Computed values

We ran rev-vdW-DF2 on a neutral missing Y atom (v_Y) in LaPSY (R3m) (52-atom supercell, referenced to the pure elements) (remark: doubtful: it includes the strain energy of another functional's geometry) and found that its formation energy is 3.99 eV. We ran HSE06 on C on the B site (C_B) in AlBTa (C2/c) (1 out of 10) (remark: doubtful: it includes the strain energy of another functional's geometry) and found that its substitution energy is 1.94 eV. We ran HSE06 on neutral antisite Sn on the Cu sublattice (Sn_Cu) (next to 8 Pd and 4 Sn) in Cu3Pd4Sn2 (C2/m) (36-site supercell) and found that its near-Fermi-level density of states (DOS, window half-width ≈ 0.4 eV) is 0.286 states/eV per atom. We ran r2SCAN on a neutral missing Cu atom (v_Cu) in AgCu2Ni (I4/mmm) (32-atom supercell, referenced to the pure elements) and found that its formation energy is 1.06 eV. We ran PBEsol on Pt on the Fe site (Pt_Fe) in Al2Fe2Ir2TiZr (P-4m2) (1 out of 8) (remark: doubtful: the moment doesn't fit the electron count, so bands are partly filled on this k-mesh) and found that its total magnetization of the cell is 0.967 Bohr magnetons and its highest spin magnetic moment among all atomic sites is 1.076 Bohr magnetons. When I6KRbSn (Pc) is calculated with PBEsol+D3(BJ) (remark: doubtful: it relaxed to a cell whose proportions differ from the given one's by over 8%), the average volume per atom is 37.4 A^3/atom. We ran vdW-DF-cx on the (10-10) facet of MgNi2Si2Y (P-3m1) (7.0-Å-thick slab) and found that its near-Fermi-level density of states (DOS, window half-width ≈ 0.2 eV) is 0.587 states/eV per atom. When cobalt(II) fluorosulfate (P-3) is calculated with rVV10, the minimum optical phonon frequency ω_min at the Γ point (imaginary modes negative) is 105.1 1/cm. When neutral antisite Na on the Ag sublattice (Na_Ag) in AgAsNa2S4 (I-4) (32-site supercell) is calculated with WC, the calculated largest energy gap near the Fermi level is 1.222 eV and the calculated energy separation between the highest filled and lowest empty states is 1.222 eV. We ran PBEsol on the (010) facet of C3La2Mo2 (C2/m) (3.4-Å-thick slab) and found that its workfunction is 2.22 eV. When Ru on the Rh site (Ru_Rh) in BO3Rh (R-3c) (1 out of 8) is calculated with DD-r2SCANH, the calculated largest energy gap near the Fermi level is 1.989 eV, the calculated energy separation between the highest filled and lowest empty states is 1.989 eV, the total magnetization of the cell is 1 Bohr magnetons and the highest spin magnetic moment among all atomic sites is 0.853 Bohr magnetons. We ran BLYP on the (100) facet of AsLaNRu (P4/nmm) (6.1-Å-thick slab) and found that its calculated E_gap is 0.00 eV. We ran PBEsol on neutral antisite Ni on the Al sublattice (Ni_Al) in AlLaNiPt (R3m) (32-atom supercell, referenced to the pure elements) and found that its formation energy is 1.09 eV. We ran PBEsol+D3 on ZnSnS3 (R-3) and found that its conduction-band effective mass is 0.14 m0. We ran SOGGA on Co on the Ru site (Co_Ru) (site 3 of 4) in Ba2O18Ru7 (P-1) (1 out of 7) and found that its near-Fermi-level density of states (DOS, window half-width ≈ 0.4 eV) is 0.709 states/eV per atom, its spin polarisation in the vicinity of the Fermi level is -0.65 %, its total magnetization of the cell is 2.895 Bohr magnetons and its highest spin magnetic moment among all atomic sites is 0.863 Bohr magnetons. As measured, undoped Ga2S3 (α, monoclinic, Cc) has an optical gap of 3.44 eV. We ran HSE06 on Cd on the Ga site (Cd_Ga) (site 2 of 2) in hexagonal digallium trisulfide (1 out of 12) and found that its calculated largest energy gap near the Fermi level is 1.590 eV, its calculated energy separation between the highest filled and lowest empty states is 1.590 eV, its total magnetization of the cell is 1 Bohr magnetons and its highest spin magnetic moment among all atomic sites is 0.406 Bohr magnetons.